With MACE-MPA-0 (machine-learned potential), we obtain for Ti2Hf3Nb2C7 (Imm2) (-0.75% biaxial strain in the (001) plane) an energy relative to the unstrained cell of 2.396 meV/atom and a mean in-plane stress, positive in tension of -4.452 GPa.

Calculations on AlAs (-3% biaxial strain in the (001) plane) with PBE yield an energy relative to the unstrained cell of 15.20 meV/atom and a mean in-plane stress, positive in tension of -3.544 GPa.

Calculations on WMo3S7Se (P3m1, No. 156) (-4.5% uniaxial strain along [1-100]) with PBE+D3(BJ) yield an energy relative to the unstrained cell of 26.89 meV/atom and a uniaxial stress, positive in tension of -11.01 GPa.

With PET-OMat-S (machine-learned potential), we obtain for MgZnSi2N4 (Pc) (-1.2% uniaxial strain along [010]) an energy relative to the unstrained cell of 1.319 meV/atom and a uniaxial stress, positive in tension of -3.246 GPa.

With WC, we obtain for wurtzite InP (P63mc) (+2% biaxial strain in the (0001) plane) an energy relative to the unstrained cell of 8.539 meV/atom and a mean in-plane stress, positive in tension of 2.599 GPa.

Calculations on TaNbVN3 (P3m1, No. 156) (+2% uniaxial strain along [1-100]) with PET-OMAD-S (machine-learned potential) yield an energy relative to the unstrained cell of 6.013 meV/atom and a uniaxial stress, positive in tension of 9.504 GPa.

Calculations on Hg2SeTe (P-4m2, No. 115) (+3.6% shear strain between [110] and [001]) with WC yield an energy relative to the unstrained cell of 2.253 meV/atom and a shear stress of 0.651 GPa.

Calculations on Ge7Si (C2/m, No. 12) (+0.5% biaxial strain in the (001) plane) with PBEsol yield an energy relative to the unstrained cell of 0.540 meV/atom and a mean in-plane stress, positive in tension of 0.817 GPa.

With GFN1-xTB (tight binding), we obtain for 4H-SiC (P63mc) (-1.6% biaxial strain in the (0001) plane) an energy relative to the unstrained cell of 9.138 meV/atom and a mean in-plane stress, positive in tension of -8.295 GPa.

Calculations on WMoO6 (P4/n) (-1% uniaxial strain along [100]) with PET-OMat-S (machine-learned potential) yield an energy relative to the unstrained cell of 0.618 meV/atom and a uniaxial stress, positive in tension of -1.382 GPa.

With PBEsol, we obtain for Cd3Ga2O6 (R3m, No. 160) (+3% uniaxial strain along [11-20], other dimensions held) an energy relative to the unstrained cell of 4.529 meV/atom and a uniaxial stress, positive in tension of 3.844 GPa.

With CHGNet 0.3.0 (machine-learned potential), we obtain for MnFeTe2 (P-3m1) (+1% uniaxial strain along [0001]) an energy relative to the unstrained cell of 0.427 meV/atom and a uniaxial stress, positive in tension of 0.572 GPa.

With PBEsol, we obtain for Pb2TiSnO6 (I4mm, No. 107) (-1.5% biaxial strain in the (001) plane) an energy relative to the unstrained cell of 4.422 meV/atom and a mean in-plane stress, positive in tension of -3.399 GPa.

With PBE+D3(BJ), we obtain for BC2P (P2221, No. 17) (-3.6% uniaxial strain along [100], other dimensions held) (remark: doubtful: it includes the strain energy of another functional's geometry) an energy relative to the unstrained cell of 10.34 meV/atom.

Calculations on MgSnO2 (Imma) (-3.6% uniaxial strain along [010], other dimensions held) with PET-OMAD-S+D3(BJ) (machine-learned potential) yield an energy relative to the unstrained cell of 14.64 meV/atom and a uniaxial stress, positive in tension of -8.440 GPa.

With GFN1-xTB (tight binding), we obtain for Ge3Si (P-6m2, No. 187) (-3% uniaxial strain along [0001]) an energy relative to the unstrained cell of 7.869 meV/atom and a uniaxial stress, positive in tension of -3.542 GPa.

With MACE-MPA-0 (machine-learned potential), we obtain for CdZn4Te5 (I-4m2, No. 119) (+0.5% biaxial strain in the (001) plane) an energy relative to the unstrained cell of 0.236 meV/atom and a mean in-plane stress, positive in tension of 0.240 GPa.

With PBEsol, we obtain for B2AsSb (R3m, No. 160) (-1% uniaxial strain along [0001]) an energy relative to the unstrained cell of 1.422 meV/atom and a uniaxial stress, positive in tension of -2.795 GPa.

Calculations on TiCo2Al2 (I4mm, No. 107) (-1% uniaxial strain along [100]) with PET-OMAD-S (machine-learned potential) yield an energy relative to the unstrained cell of 0.766 meV/atom and a uniaxial stress, positive in tension of -2.026 GPa.

With LDA, we obtain for Ti2Sn2S7Se (P3m1, No. 156) (+1.2% uniaxial strain along [1-100]) an energy relative to the unstrained cell of 1.151 meV/atom and a uniaxial stress, positive in tension of 1.556 GPa.

With PBEsol, we obtain for ScIn3Al2N6 (P3m1, No. 156) (+1.5% uniaxial strain along [0001]) an energy relative to the unstrained cell of 1.927 meV/atom and a uniaxial stress, positive in tension of 3.171 GPa.

With PET-OMat-S (machine-learned potential), we obtain for Gd2SeP (R-3m, No. 166) (+1.5% biaxial strain in the (0001) plane) an energy relative to the unstrained cell of 3.956 meV/atom and a mean in-plane stress, positive in tension of 1.718 GPa.

Calculations on GeSi3O8 (C2, No. 5) (-0.75% biaxial strain in the (001) plane) with PET-OMat-S+D3(BJ) (machine-learned potential) yield an energy relative to the unstrained cell of 0.306 meV/atom and a mean in-plane stress, positive in tension of -0.483 GPa.

Calculations on InGa3Al2N6 (Cm, No. 8) (+2% uniaxial strain along [010]) with MACE-MPA-0 (machine-learned potential) yield an energy relative to the unstrained cell of 3.734 meV/atom and a uniaxial stress, positive in tension of 4.951 GPa.

With SevenNet-0 (machine-learned potential), we obtain for Al (-2.4% biaxial strain in the (110) plane) an energy relative to the unstrained cell of 6.153 meV/atom and a mean in-plane stress, positive in tension of -2.488 GPa.

With SevenNet-l3i5+D3(BJ) (machine-learned potential), we obtain for MoSTe (P-3m1, No. 164) (+0.8% biaxial strain in the (0001) plane) an energy relative to the unstrained cell of 1.250 meV/atom and a mean in-plane stress, positive in tension of 1.178 GPa.

With CHGNet 0.3.0 (machine-learned potential), we obtain for zinc-blende ZnS (+1% biaxial strain in the (001) plane) an energy relative to the unstrained cell of 0.757 meV/atom and a mean in-plane stress, positive in tension of 0.715 GPa.

Calculations on ScAlNb2O8 (C222, No. 21) (+3.6% biaxial strain in the (010) plane) with PBEsol yield an energy relative to the unstrained cell of 29.76 meV/atom and a mean in-plane stress, positive in tension of 10.91 GPa.

With rVV10, we obtain for SnGeO4 (P-3m1, No. 164) (+1% biaxial strain in the (0001) plane) an energy relative to the unstrained cell of 2.609 meV/atom and a mean in-plane stress, positive in tension of 3.464 GPa.

Calculations on Ga3AlN4 (Cm, No. 8) (+2% biaxial strain in the (001) plane, other dimensions held) with PBE yield an energy relative to the unstrained cell of 11.34 meV/atom and a mean in-plane stress, positive in tension of 7.736 GPa.

Calculations on ScZnAlO4 (R3m, No. 160) (-3% biaxial strain in the (0001) plane, other dimensions held) with rigid-ion Morse (force field) yield an energy relative to the unstrained cell of 30.20 meV/atom and a mean in-plane stress, positive in tension of -16.38 GPa.

Calculations on a sheet of MoSeTe (+1.5% uniaxial strain along a shortest lattice vector) with PBE yield an energy relative to the unstrained cell of 1.896 meV/atom and a uniaxial stress, positive in tension of 1.269 N/m.